Calculated properties

| Crystal | System | Theory | Final-state length of the newly formed Si–F bond [Å] |
|---|---|---|---|
| hydroxylated (0001) surface of α-quartz SiO2 with 9.7 geminal Si-OH groups per nm² | etch step (*O)2SiF(OH) + HF(g) + HF(g) → (*O)2SiF2 + HF(g) + H2O(g) (HF replacing OH, with a second HF as the proton's relay), 1.44 nm² cell | r2SCAN+rVV10 | 1.58 |